reaction SiH2F(SiH3) + NH2OH → SiH2F(ONH2) + SiH4 in aqueous solution, 1 molar in pure water, molecules treated as undissociated, explicit solvent omitted / DLPNO-CCSD(T)/CBS//B3LYP-D4 plus ωB97M-V/SMD solvation (remark: checked against only a few measurements) / ΔG at 25 °C -104.2 kJ mol⁻¹
reaction SiHF2(SiH3) + NH2OH → SiHF2(ONH2) + SiH4 in aqueous solution, 1 molar in pure water, molecules treated as undissociated, explicit solvent omitted / PBE0-D3(BJ)/SMD//B3LYP-D4 (remark: checked against only a few measurements) / ΔG at 25 °C -96.1 kJ mol⁻¹
the aqueous reaction H3PO4 + Zn(OH)(SH)(H2O)2 → Zn(OH)(OP(O)(OH)2)(H2O)2 + H2S, undissociated molecules at 1 mol/L in pure water, no explicit solvent / PBE0-D3(BJ)/SMD//B3LYP-D4 (remark: checked against only a few measurements) / ΔG at 25 °C -21.2 kJ mol⁻¹
the aqueous reaction H3PO4 + TiF3(NH2) → NH3 + TiF3(OP(O)(OH)2), undissociated molecules at 1 mol/L in pure water, no explicit solvent / r2SCAN-D4/SMD//B3LYP-D4 (remark: checked against only a few measurements) / ΔG at 25 °C -46.7 kJ mol⁻¹
reaction SiF3(CH2F) + H2O → CH3F + SiF3(OH) in aqueous solution, 1 molar in pure water, molecules treated as undissociated, explicit solvent omitted / PBE0-D3(BJ)/SMD//B3LYP-D4 (remark: checked against only a few measurements) / ΔG at 25 °C -117.1 kJ mol⁻¹
reaction between H3PO4 and In(OH)2(OInCl2(H2O))(H2O) forming P(O)(OH)2(OInCl2(H2O)) and In(OH)3(H2O) in aqueous solution, 1 molar in pure water, molecules treated as undissociated, explicit solvent omitted / DLPNO-CCSD(T)/CBS//B3LYP-D4 plus ωB97M-V/SMD solvation (remark: checked against only a few measurements) / ΔG at 25 °C 0.6 kJ mol⁻¹
aqueous reaction B(NH2)2(NHB(NH2)2) + H3PO4 → B(NH2)3 + P(O)(OH)2(OB(NH2)2), 1 molar in pure water, molecules treated as undissociated, explicit solvent omitted / PBE0-D3(BJ)/SMD//B3LYP-D4 (remark: checked against only a few measurements) / ΔG at 25 °C -49.5 kJ mol⁻¹
reaction NH2OH + SiH(SiH3)2(OSiH3) → SiH(ONH2)(SiH3)(OSiH3) + SiH4 in aqueous solution, 1 molar in pure water, molecules treated as undissociated, explicit solvent omitted / r2SCAN-D4/SMD//B3LYP-D4 (remark: checked against only a few measurements) / ΔG at 25 °C -93.6 kJ mol⁻¹